DFT results

compound  symmetry  case  method  remark  maximum zone-center phonon frequency (no LO-TO splitting) [cm-1]
SrUO4  R-3m  -  PBEsol+U  without LO-TO splitting  685
La4Ag3Zn  P4/mmm  at 8 GPa  hybrid DFT (HSE06)  without LO-TO splitting  147
TaIr  P4/mmm  -  PET-OMAD-S (machine-learned potential)  without LO-TO splitting  183
Sr2BeAs2  Cmc21  on the lattice of Sr2BeP2  DFT (PBEsol)  without LO-TO splitting  542
Sn$_5$GeSi$_3$C  Cm  -1.5% isotropic strain within the (001) plane  PET-OMat-S (machine-learned potential)  without LO-TO splitting  526
Ca$_4$HgO$_5$  I4/m  -  MACE-MPA-0 (machine-learned potential)  without LO-TO splitting  371
HfV$_3$Ru$_4$  P4/mmm  -  MACE-MPA-0 (machine-learned potential)  without LO-TO splitting  247
MgHgS2  R-3m  -  r2SCAN+D3(BJ)  without LO-TO splitting  396